Calculated properties

When hexagonal CaPd<sub>3</sub>In<sub>2</sub> [#194] is calculated with r2SCAN, the free-carrier plasma energy without interband screening is 5.61 eV, the smallest principal Drude plasma energy ħω_p is 4.43 eV, the energy of the lowest plasmon mode is 10.88 eV, the Q<sub>LSP</sub> (−ε′/ε″) at 633 nm is 1.3, the opaque-surface solar absorptance α<sub>sol</sub> is 31 % and the luminous transmittance T<sub>lum</sub> for a 10 nm thin film is 49 %. When monoclinic Rb<sub>2</sub>LaInBr<sub>6</sub> [#14] is calculated with r2SCAN+rVV10, the mean atomic volume is 38.0 Å³ per atom. We ran r2SCAN on tetragonal Cu<sub>8</sub>Ag [#139] and found that its density of states at the Fermi level is 0.29 per eV per atom. When hexagonal Sc<sub>6</sub>NiIn<sub>2</sub> [#189] is calculated with r2SCAN, the worst-axis ρ<sub>0λ</sub> is 57.7 ×10⁻¹⁶ Ω m² and the degree of transport spin polarisation is 5 %.